Computed values

According to HSE06 on r2SCAN geometries, an O atom (bonded to 3 In and 1 Zn; 2.74 Å from the defect) at an O vacancy with one H 2.5 Å away (charge -1; as H on metal; the missing O was bonded to 2 In and 2 Zn; the metals nearest to the vacant site are In at 1.7 Å, Zn at 1.8 Å, In at 2.1 Å, Zn at 2.3 Å and Ga at 3.4 Å) in amorphous InGaZnO4 of low density (5.24 g/cm³) (remark: such values missed their lab check; a learned potential made the glass; it may ionize in a larger cell; metals trap two of the electrons, and in HSE06 such forms are almost never as stable as charge +1) has a C_Q (e²qQ/h) of ¹⁷O of 1.92 MHz.

At the r2SCAN with semicore states level, a Ga atom (bonded to 4 O at 1.80 to 1.91 Å) (the higher in coupling of 2 such) in amorphous phase of In-Ga-Zn-O with 2:3:1 cation stoichiometry (non-defective cell, melt-quench realization 4) (remark: such values missed their lab check; a learned potential made the glass) shows a ⁷¹Ga quadrupole coupling constant (C_Q) of -13.2 MHz.

At the DLPNO-CCSD(T)/CBS//B3LYP-D4 plus ωB97M-V/SMD solvation level, the splitting of the silicon–hydrogen bond of SiH(SiH3)F–H (a cluster mimicking silicon) by HF dissolved in water (3 added explicit waters, c(etchant) = 1 mol/L, along the associative path) (remark: this method missed its lab check; the change with temperature is unreliable) shows a log10 k (Eyring, per bond, k in s⁻¹, 80 °C, 1 M etchant) of 1.7.

According to r2SCAN with half a core hole, an O atom (neighbours Ga at 1.81 Å (which has 4 O), Zn at 1.93 Å (4 O), Zn at 2.01 Å (4 O)) in amorphous Ga-Zn oxide (Ga:Zn = 2:1) (defect-free, quenched sample 4, 1 eV broadening, energy scale calibrated to ZnO's measured peak) (remark: such values missed their lab check; a learned potential made the glass) has an onset energy of the oxygen K-edge NEXAFS spectrum at the 0.25 Mb level of 532.19 eV, an E_centroid (O K-edge XAS, 528–548 eV) of 538.88 eV, an O K-edge NEXAFS peak position (1st of 2) of 535.4 eV and an E_peak (O K-edge XAS, 2nd of 2 peaks) of 537.5 eV.

According to RPBE, a cluster of 3 Sb atoms on bare CoSi2(111) ending in Si-Co-Si (lowest total energy among the structures sampled, no cluster-surface reaction) (remark: the same calculation in r2SCAN+rVV10 missed its lab check) has an energy released per atom when isolated adatoms aggregate into the cluster (positive if exothermic) of -0.15 eV, a detachment energy of one atom to an isolated adatom of 0.11 eV and an Eb = (E_slab + n E_atom − E_cluster/slab)/n of 3.13 eV.

At the PBEsol ΔSCF on r2SCAN+rVV10 geometries level, a surface O atom (bonded to 2 Hf, and to Si of the adsorbate; level with the adsorbate-free surface's top heavy atom) beside reacted Si2H6 (split into H5Si2 (on Hf and O) and H (on Hf)) on clean monoclinic HfO2(001) surface (adsorbed at an areal density of 0.95/nm²) (remark: its lab check passed, but had no case like this; the surface is metastable, as it has a lower form; other products may be lower) shows an O 1s core ionization energy (relative to the vacuum level of the surface with no adsorbate, calibrated using one experimental peak) of 537.32 eV and an O 1s relative binding energy (substrate line set to zero) of 1.14 eV.

According to transition-state theory on r2SCAN+rVV10, the reaction O-Fe(iPr-amd)* + NH3 → O-Fe(NH2)* + HiPr-amd (co-reactant's ligand exchange; following O-H* + Fe(iPr-amd)2 → O-Fe(iPr-amd)* + HiPr-amd; the grafted Fe is bonded to one O and one OH of the surface; iPr-amd = N,N'-diisopropylacetamidinato) on α-cristobalite SiO2(101) with 4.9 single silanols per nm² (1.63 nm² cell) (remark: this method missed its lab check on barriers; the products lie above the transition state) has a lg(r/s⁻¹) per free surface site, gas → TS, 1 Torr, 200 °C of 3.7, a lg(r/s⁻¹) per free surface site, gas → TS, 1 Torr, 300 °C of 3.4, a lg(r/s⁻¹) per free surface site, gas → TS, 1 Torr, 400 °C of 3.3, a log10 k (s⁻¹) for barrier crossing from the adsorbed state, 100 °C of 2.8, a log10 k (s⁻¹) for barrier crossing from the adsorbed state, 200 °C of 4.8 and a log10 k (s⁻¹) for barrier crossing from the adsorbed state, 300 °C of 6.0.

At the r2SCAN molecular dynamics level, one impact of a neutral 25 eV Ar atom on GaN(0001), with three Cl for every four top Ga atoms (incident along the normal, on a line that passes 1.42 Å from Cl 1.8 Å above the top and 0.16 Å from Ga 0.1 Å below the top, slab at 0 K, depths below the host's highest atom, negative above it) (remark: one trajectory, not a mean) shows a slab KE at t = 42.8 fs of 6.63 eV, a slab KE at t = 49.3 fs of 9.13 eV, a slab KE at t = 81.9 fs of 9.27 eV, a slab KE at t = 118.4 fs of 7.17 eV, a slab KE at t = 152.1 fs of 9.68 eV and a slab KE at t = 185.8 fs of 11.04 eV.

According to DD-r2SCAN, a silicon monovacancy neighboring a phosphorus dopant on a silicon site in 4H-silicon carbide (hk configuration on the Si sublattice, M = 3 μB (q = 0) and 2 μB (q = -1), metastable geometry in the -1 charge state) (remark: the spin is unsure) has an acceptor ionization energy (-1/0) of 2.01 eV and a (-1/0) acceptor level below the conduction band of 1.49 eV.

According to r2SCAN molecular dynamics, the recoil ejection of SiF from the surface of hydrogen-terminated silicon (110) surface (one H per topmost atom) after replacing 7.2 hydrogen atoms per square nanometer with fluorine (8.874 eV center-of-mass recoil of SiF along the outward normal, with its Si atom 1.33 Å below the highest atom and 3 Si-Si bonds to the substrate, cell area 1.25 nm², T = 0 K, one trajectory) has a SiF displacement along the outward normal at t = 8.79 fs of 0.52 angstrom, a SiF displacement along the outward normal at t = 17.79 fs of 1.01 angstrom, a SiF displacement along the outward normal at t = 29.79 fs of 1.56 angstrom, a SiF displacement along the outward normal at t = 41.79 fs of 2.00 angstrom, a SiF displacement along the outward normal at t = 59.79 fs of 2.54 angstrom and a SiF displacement along the outward normal at t = 82.29 fs of 3.02 angstrom.

According to B3LYP-D4/C-PCM with 12 explicit outer waters, [Cr(C5H7O2)(OH)(H2O)3]⁺ dissolved in water (octahedral, quartet, ligand bound by 2 carbonyl O; ligand, in any protonation state: acetylacetonate) has a mean d(Cr–O_CO) of 1.960 angstrom, a Cr–O(H) bond length (avg.) of 1.920 angstrom, a mean Cr–O(water) bond distance of 2.044 angstrom, a number of H-bonds donated to outer-shell waters of 7 and a number of hydrogen bonds accepted from outer-sphere water molecules of 5.

According to LAK on r2SCAN geometries, a Zn atom (bonded to 4 O at 1.94 to 2.05 Å) (the lower in coupling of 2 such) in amorphous In-Ga-Zn oxide (In:Ga:Zn = 5:1:6) (defect-free, quenched sample 6) (remark: such values missed their lab check; a learned potential made the glass) has a ⁶⁷Zn NMR quadrupolar coupling parameter C_Q of 20.0 MHz.

At the r2SCAN on HSE06 geometries level, a manganese dopant on a zinc site in zinc(II) oxide (ZnO) (charge 0, spin 5/2, about C3v symmetry, nucleus: O with 4 Zn at 1.97 to 1.98 Å, 4.97 Å from the atom with the most spin, mean of 9 alike) shows a ¹⁷O NQCC of -0.11 MHz and an atomic spin population (Voronoi partitioning) of 0.002 electrons.

According to r2SCAN ΔSCF on r2SCAN+rVV10 geometries, an Al atom (in C3H10AlN2O; bonded to O and N, and to 3 N of the surface) of the adsorbed product of the step N-AlMe(OiPr)* + N2H4 → N-Al(OiPr)(NHNH2)* + CH4 (earlier: AlMe2(OiPr) monomer binds at N-H and loses Me as CH4) on NH2/H-terminated AlN(10-10) (one NH2 on each top-layer Al, one H on each top-layer N) (adsorbed at an areal density of 1.08/nm²) (remark: not checked against measurements; the product may have lower forms) has an Al 2p3/2 core-level shift relative to Al bonded to O and 2 C in gas-phase AlMe2(OiPr) of -1.77 eV, an initial-state part of the Al 2p3/2 shift (relative to Al bonded to O and 2 C in gaseous AlMe2(OiPr)) of -0.36 eV and a core-hole screening contribution to the Al 2p3/2 shift relative to Al bonded to O and 2 C in gaseous dimethylaluminium isopropoxide of -1.41 eV.

At the HSE06 level, an F-containing As vacancy near the interface of Al2O3 on an As-terminated GaAs(001) surface (0.7 Å into the GaAs from its upper (001) interface with Al2O3, arsenic-terminated (interface 1)) (remark: one site in one model; shallow levels aren't counted; its depth differs with its charge) shows a stable charge state q for EF anywhere in the GaAs band gap of 0.00 e.

According to LAK on r2SCAN geometries, an O atom (bonded to 3 Ga; 2.02 Å from the defect) at an O vacancy (charge 0; the missing O was bonded to 3 Ga; nearest metals Ga at 1.5 Å, Ga at 1.6 Å, Ga at 2.1 Å, Ga at 3.3 Å and Ga at 3.4 Å) in amorphous In-Ga oxide (In:Ga = 1:5) (remark: such values missed their lab check; a learned potential made the glass) has a C_Q (e²qQ/h) of ¹⁷O of -6.26 MHz.